DFT results

Formula	Space group	Theory	Shear modulus [GPa]	Young's modulus [GPa]
Ag3O4 (trisilver tetroxide)	Pm-3n	PBE	15	44